Calculated properties

According to r²SCAN, SnB4S7 [Pmn21, orthorhombic] (600 K) has a lattice thermal conductivity of 2.3 W/(m K), an isotopically pure lattice thermal conductivity of 2.3 W/(m K), a lattice thermal conductivity in 100 nm grains of 1.8 W/(m K), a lattice thermal diffusivity of 0.98 mm²/s, an isochoric heat capacity of 2.33 MJ/(m³ K) and a heat capacity weighted anharmonic linewidth percent of frequency of 2.5.
According to r²SCAN+rVV10, potassium gadolinium sulfide (KGdS2) [R-3m, rhombohedral] (600 K) has a lattice thermal conductivity (a) of 2.9 W/(m K), a lattice thermal conductivity (b) of 2.9 W/(m K) and a lattice thermal conductivity (c) of 1.4 W/(m K).
At the r²SCAN level, lutetium bismuth oxide (LuBiO3) [Pnma, orthorhombic] (300 K) shows a lattice thermal conductivity (a) of 4.7 W/(m K), a lattice thermal conductivity (b) of 4.6 W/(m K) and a lattice thermal conductivity (c) of 5.3 W/(m K).
According to r²SCAN, bismuth indium sulfide (Bi2In4S9) [P-3c1, trigonal] (300 K) has a lattice thermal conductivity of 1.7 W/(m K), an isotopically pure lattice thermal conductivity of 1.7 W/(m K), a lattice thermal conductivity in 100 nm grains of 1.2 W/(m K), a lattice thermal diffusivity of 1.0 mm²/s, an isochoric heat capacity of 1.61 MJ/(m³ K) and a heat capacity weighted anharmonic linewidth percent of frequency of 4.2.
At the r²SCAN+U level, lithium iron phosphate [Pnma, orthorhombic] (300 K) shows a lattice thermal conductivity (a) of 2.4 W/(m K), a lattice thermal conductivity (b) of 4.1 W/(m K) and a lattice thermal conductivity (c) of 3.2 W/(m K).
According to r²SCAN, lithium gadolinium phosphide (Li3GdP2) [P-3m1, trigonal] (300 K) has a lattice thermal conductivity of 4.1 W/(m K), an isotopically pure lattice thermal conductivity of 4.2 W/(m K), a lattice thermal conductivity in 100 nm grains of 2.8 W/(m K), a lattice thermal diffusivity of 1.9 mm²/s, an isochoric heat capacity of 2.16 MJ/(m³ K) and a heat capacity weighted anharmonic linewidth percent of frequency of 2.5.
According to r²SCAN+U, SrV3O7 [Pnma] (at 300 K) has a lattice thermal conductivity (a) of 1.6 W/(m K), a lattice thermal conductivity (b) of 4.6 W/(m K) and a lattice thermal conductivity (c) of 3.2 W/(m K).
According to r²SCAN, thulium pentaphosphide [P21/m, monoclinic] (600 K) has a lattice thermal conductivity (a) of 3.1 W/(m K), a lattice thermal conductivity (b) of 4.3 W/(m K) and a lattice thermal conductivity (c) of 3.7 W/(m K).
According to r²SCAN, B2SeS2 [I41md, tetragonal] (600 K) has a lattice thermal conductivity of 7.5 W/(m K), an isotopically pure lattice thermal conductivity of 7.8 W/(m K), a lattice thermal conductivity in 100 nm grains of 4.5 W/(m K), a lattice thermal diffusivity of 3.2 mm²/s, an isochoric heat capacity of 2.37 MJ/(m³ K) and a heat capacity weighted anharmonic linewidth percent of frequency of 1.4.
At the r²SCAN level, Ga4AsP3 [P-43m, cubic] (600 K) shows a lattice thermal conductivity of 22 W/(m K), an isotopically pure lattice thermal conductivity of 22 W/(m K), a lattice thermal conductivity in 100 nm grains of 9.1 W/(m K), a lattice thermal diffusivity of 11 mm²/s, an isochoric heat capacity of 1.93 MJ/(m³ K) and a heat capacity weighted anharmonic linewidth percent of frequency of 1.2.
According to r²SCAN+rVV10, CdBeTe2 [Pna21] (at 600 K) has a lattice thermal conductivity (a) of 2.4 W/(m K), a lattice thermal conductivity (b) of 2.7 W/(m K) and a lattice thermal conductivity (c) of 2.7 W/(m K).
According to r²SCAN, BaGeSi3O9 [P-6c2] (at 600 K) has a lattice thermal conductivity (a) of 2.0 W/(m K), a lattice thermal conductivity (b) of 2.0 W/(m K) and a lattice thermal conductivity (c) of 3.7 W/(m K).
At the r²SCAN level, BaGeOF4 [Pbcm, orthorhombic] (300 K) shows a lattice thermal conductivity of 2.5 W/(m K), an isotopically pure lattice thermal conductivity of 2.5 W/(m K), a lattice thermal conductivity in 100 nm grains of 2.0 W/(m K), a lattice thermal diffusivity of 0.99 mm²/s, an isochoric heat capacity of 2.49 MJ/(m³ K) and a heat capacity weighted anharmonic linewidth percent of frequency of 2.7.
According to r²SCAN, Li2GeF6 [P42/mnm] (at 300 K) has a lattice thermal conductivity (a) of 4.0 W/(m K), a lattice thermal conductivity (b) of 4.0 W/(m K) and a lattice thermal conductivity (c) of 2.9 W/(m K).
At the r²SCAN level, SnHgCu2Se2S2 [Fmm2, orthorhombic] (300 K) shows a lattice thermal conductivity of 1.6 W/(m K), an isotopically pure lattice thermal conductivity of 1.6 W/(m K), a lattice thermal conductivity in 100 nm grains of 0.98 W/(m K), a lattice thermal diffusivity of 0.91 mm²/s, an isochoric heat capacity of 1.70 MJ/(m³ K) and a heat capacity weighted anharmonic linewidth percent of frequency of 4.5.
According to r²SCAN+rVV10, WO2F2 [Cmcm] (at 300 K) has a lattice thermal conductivity of 6.8 W/(m K), an isotopically pure lattice thermal conductivity of 6.9 W/(m K), a lattice thermal conductivity in 100 nm grains of 5.9 W/(m K), a lattice thermal diffusivity of 2.7 mm²/s, an isochoric heat capacity of 2.49 MJ/(m³ K) and a heat capacity weighted anharmonic linewidth percent of frequency of 2.1.
According to r²SCAN, zinc metaborate [C2/c, monoclinic] (600 K) has a lattice thermal conductivity of 5.4 W/(m K), an isotopically pure lattice thermal conductivity of 5.5 W/(m K), a lattice thermal conductivity in 100 nm grains of 4.9 W/(m K), a lattice thermal diffusivity of 1.3 mm²/s, an isochoric heat capacity of 4.25 MJ/(m³ K) and a heat capacity weighted anharmonic linewidth percent of frequency of 3.5.
At the r²SCAN+rVV10 level, BaSr5Te6 [C2/m] (at 300 K) shows a lattice thermal conductivity (a) of 6.8 W/(m K), a lattice thermal conductivity (b) of 6.2 W/(m K) and a lattice thermal conductivity (c) of 6.9 W/(m K).
At the r²SCAN level, CuY2P2O [C2/m, monoclinic] (300 K) shows a lattice thermal conductivity of 3.3 W/(m K), an isotopically pure lattice thermal conductivity of 3.3 W/(m K), a lattice thermal conductivity in 100 nm grains of 2.2 W/(m K), a lattice thermal diffusivity of 1.6 mm²/s, an isochoric heat capacity of 2.11 MJ/(m³ K) and a heat capacity weighted anharmonic linewidth percent of frequency of 2.4.
According to r²SCAN, AlCa2GeP [P21/m, monoclinic] (300 K) has a lattice thermal conductivity of 2.1 W/(m K), an isotopically pure lattice thermal conductivity of 2.2 W/(m K), a lattice thermal conductivity in 100 nm grains of 1.6 W/(m K), a lattice thermal diffusivity of 1.3 mm²/s, an isochoric heat capacity of 1.60 MJ/(m³ K) and a heat capacity weighted anharmonic linewidth percent of frequency of 3.2.
At the r²SCAN level, SrCuTe2O6 [C2/c, monoclinic] (600 K) shows a lattice thermal conductivity (a) of 1.0 W/(m K), a lattice thermal conductivity (b) of 1.8 W/(m K) and a lattice thermal conductivity (c) of 1.3 W/(m K).
According to r²SCAN, BaAsF5 [P-1, triclinic] (300 K) has a lattice thermal conductivity (a) of 1.1 W/(m K), a lattice thermal conductivity (b) of 1.0 W/(m K) and a lattice thermal conductivity (c) of 1.2 W/(m K).
At the r²SCAN level, SnSiO3 [P2/c, monoclinic] (600 K) shows a lattice thermal conductivity of 0.93 W/(m K), an isotopically pure lattice thermal conductivity of 0.94 W/(m K), a lattice thermal conductivity in 100 nm grains of 0.91 W/(m K), a lattice thermal diffusivity of 0.38 mm²/s, an isochoric heat capacity of 2.47 MJ/(m³ K) and a heat capacity weighted anharmonic linewidth percent of frequency of 7.9.
According to r²SCAN, tin tungsten oxide (SnW2O8) [P2/c, monoclinic] (300 K) has a lattice thermal conductivity (a) of 10 W/(m K), a lattice thermal conductivity (b) of 7.7 W/(m K) and a lattice thermal conductivity (c) of 10 W/(m K).